Simulation summary

## aqueous In-O scission with H3PO4 as the etching species (InF2(H2O)-OIn(OH)2(H2O) cluster for In2O3), pathway with the entering group first bound to the metal, at 1 M etchant with 3 more explicit waters
ωB97M-V/SMD//B3LYP-D4 results
remark: this method missed its lab check; the metal has fewer neighbors than in many solids, so may react far more easily than its film; the metal may hold too few waters; ωB97M-V's barriers on metals are below measured ones; forms with a further bridge, which can be much lower, were left out
largest free energy barrier at 25 °C measured from the reactants or any preceding on- or off-pathway minimum: 33.6 kJ/mol
base-10 logarithm of the per-bond Eyring rate in s⁻¹ at 25 °C and an etchant concentration of 1 mol L⁻¹: 6.9

## sapphire (Al2O3), Zr_{Al}-Zr_{Al} complex, q = -2
r²SCAN results
remark: such values missed their lab check
ΔE_B(O 1s) relative to the perfect crystal (initial state, mean of 2 atoms 1.7 Å from the defect centre): -1.85 eV
ΔE_B(O 1s) relative to the perfect crystal (initial state, mean of 2 atoms 2.6 Å from the defect centre): -1.22 eV
ΔE_B(O 1s) relative to the perfect crystal (initial state, mean of 2 atoms 2.7 Å from the defect centre): -1.17 eV
ΔE_B(O 1s) relative to the perfect crystal (initial state, mean of 2 atoms 3.1 Å from the defect centre): -1.24 eV
ΔE_B(O 1s) relative to the perfect crystal (initial state, mean of 2 atoms 3.3 Å from the defect centre): -1.32 eV

## 4-atom Re cluster adsorbed on Si(111) whose top Si atoms each carry one CH3, most stable isomer not lying flat on the surface
r²SCAN+rVV10 results
remark: may include a change of the surface itself
minimum Re–Re distance within the cluster: 2.24 angstrom
closest contact with a surface H atom: 2.14 angstrom
Bader charge transfer from the cluster to the support (positive when the cluster loses electrons): 0.03 e
net Hirshfeld spin moment of the cluster: 0.1 Bohr magnetons
adhesion energy relative to the free cluster frozen in its supported geometry (positive = bound): 0.84 eV

## N interstitial at the Σ5 (210)[001] symmetric tilt GB in fcc Cu, areal density of 1 N per 0.14 nm² of interface, extension normal to the interface at 0 K, in-plane cell vectors frozen, 30-site bicrystal, minimum width 3.6 Å, interfaces 12 Å apart, strain relative to the N-free bicrystal length, tensile stress positive
RPBE results
remark: not fully relaxed; a rearranged structure's, as it has already given way in part
normal stress σ at a strain of 31.5%: 8.1 GPa
normal stress σ at a strain of 33%: 8.4 GPa
normal stress σ at a strain of 45%: 7.2 GPa